Computed values

ZrPt2Si2 in No. 129, neutral Si self-interstitial, relative to the pure elements, supercell of 40 atoms / r2SCAN / E_form: 3.52 eV
Ba4NiO6 in No. 167, neutral Ni self-interstitial, relative to the pure elements, supercell of 44 atoms / HSE06 / E_form: -0.48 eV
VSnS3Te in No. 156, neutral S on the Te site, relative to the pure elements, supercell of 24 atoms / MACE-MPA-0 (machine-learned potential) (remark: doubtful: it includes the strain energy of another functional's geometry) / E_form: -0.60 eV
LaAl4 in I4/mmm, neutral Al vacancy (5-fold site), 25-atom cell, La-rich / PBEsol / E_form: -0.09 eV
Mn3Fe3Ga2 in No. 47, neutral Fe on the Ga site, relative to the pure elements, supercell of 32 atoms / r2SCAN (remark: doubtful) / E_form: 1.10 eV
LaTiAlGe2 in No. 119, neutral Ti on the Al site, relative to the pure elements, supercell of 25 atoms / PBEsol / E_form: -0.28 eV
Fr2ScInCl6 in No. 225, neutral Sc self-interstitial, relative to the pure elements, supercell of 30 atoms / PBEsol / E_form: 2.73 eV
Y2ScAs2 in No. 127, neutral Sc vacancy, relative to the pure elements, supercell of 30 atoms / r²SCAN+SOC (remark: doubtful: it includes the strain energy of another functional's geometry) / E_form: 1.82 eV
YInAl2N4 in I-4, neutral H interstitial, 40-atom cell, from the pure elements / PBEsol / E_form: 1.07 eV
Bi4As2S3 in No. 164, neutral As on the S site (6-fold site), relative to the pure elements, supercell of 36 atoms / SevenNet-l3i5+D3(BJ) (machine-learned potential) / E_form: 0.86 eV
Ca2Ag3Ga4Al in No. 115, neutral O interstitial defect, relative to the pure elements, supercell of 30 atoms / PBEsol / E_form: -3.07 eV
ZrTiSi2Se2 in No. 99, neutral Si on the Se site (4-fold site), relative to the pure elements, supercell of 24 atoms / LDA / E_form: 1.78 eV
Rb3K2AuBi2 in R-3m, neutral Au vacancy, 32-atom cell, from the pure elements / AM05 (remark: doubtful: it includes the strain energy of another functional's geometry) / E_form: 1.28 eV
Nb5Mo4Al in No. 123, neutral H interstitial defect, relative to the pure elements, supercell of 40 atoms / SevenNet-l3i5 (machine-learned potential) / E_form: 0.18 eV
NaRhSe2 in R-3m, neutral Rh-on-Se antisite, 28-atom cell, from the pure elements / r2SCAN / E_form: 3.41 eV
RhPt2Cu5 in I4/mmm, neutral Cu-on-Pt antisite, 32-atom cell, from the pure elements / PBEsol / E_form: 0.27 eV
Zr2Ti4MoN7 in No. 2, neutral Ti vacancy (site 2 of 2), relative to the pure elements, supercell of 42 atoms / r2SCAN / E_form: 2.53 eV
Zr3RhCu2Al3 in No. 157, neutral Zr vacancy, relative to the pure elements, supercell of 27 atoms / PET-OMAD-S (machine-learned potential) / E_form: 3.29 eV
Ti4Nb4Rh in I4/mmm, neutral Ti vacancy, 27-atom cell, from the pure elements / r2SCAN / E_form: 2.77 eV
Mg2Pt9Ni in No. 123, neutral Pt vacancy (site 4 of 4), relative to the pure elements, supercell of 48 atoms / PBEsol (remark: doubtful) / E_form: 1.81 eV
HgAl2S4 in I-4, neutral Hg-on-S antisite, 35-atom cell, from the pure elements / r2SCAN / E_form: 3.96 eV
ScIn2AlN4 in No. 38, neutral In vacancy, relative to the pure elements, supercell of 32 atoms / HSE06 (remark: doubtful: it includes the strain energy of another functional's geometry) / E_form: 6.15 eV
Sc2InN3 in No. 10, neutral In on the Sc site (site 1 of 3), relative to the pure elements, supercell of 24 atoms / r2SCAN / E_form: 4.49 eV
Fe15Pd in Pm-3m, neutral Pd-on-Fe antisite (site 4 of 4), 32-atom cell, Fe-rich / N12 (remark: doubtful: it includes the strain energy of another functional's geometry) / E_form: -0.75 eV
InAl2PAs2 in No. 156, neutral Al vacancy (site 3 of 4), relative to the pure elements, supercell of 48 atoms / PBEsol / E_form: 4.28 eV
CaSc2SiN4 in No. 63, neutral Ca vacancy, relative to the pure elements, supercell of 48 atoms / PBEsol / E_form: 5.79 eV
In3GaP2Sb2 in No. 160, neutral Ga on the In site (next to 4 P), relative to the pure elements, supercell of 32 atoms / AM05 (remark: doubtful: it includes the strain energy of another functional's geometry) / E_form: -0.01 eV
Y3Cu4Si2 in C2/m, neutral Y vacancy (site 1 of 2), 27-atom cell, from the pure elements / r2SCAN / E_form: 4.15 eV
La4BiAsSe2 in P2/m, neutral Se vacancy (site 1 of 2), 32-atom cell, from the pure elements / PBEsol / E_form: 4.62 eV
Pd5BiAs in No. 123, neutral Bi on the Pd site (11-fold site), relative to the pure elements, supercell of 28 atoms / r2SCAN / E_form: 2.16 eV
ordered NbAs0.25P0.75 in No. 7, neutral As on the P site (site 1 of 3), relative to the pure elements, supercell of 32 atoms / r2SCAN / E_form: 0.70 eV
InAl3P2As2 in No. 6, neutral P self-interstitial, relative to the pure elements, supercell of 32 atoms / HSE06 (remark: doubtful: it includes the strain energy of another functional's geometry) / E_form: 2.79 eV